An O atom (neighbours Ga at 1.83 Å (which has 3 O), Zn at 1.99 Å (3 O), In at 2.13 Å (5 O); 2.75 Å from the defect) at an O vacancy holding one H (charge -1; as H on metal; the missing O was bonded to 1 In, 2 Ga and 1 Zn; nearest metals Ga at 1.9 Å, Ga at 2.2 Å, In at 2.3 Å, Ga at 2.9 Å and Zn at 3.0 Å) in low-density a-InGaZnO4 (ρ = 4.75 g/cm³) was studied in r2SCAN ΔSCF (remark: not checked against measurements; a learned potential made the glass; metals trap two of the electrons, and in HSE06 such forms are almost never as stable as charge +1; without the cell's charged background, about 0.2 eV higher per unit of positive charge), where its O 1s binding energy relative to the average for oxygen in the defect-free film equals -0.59 eV.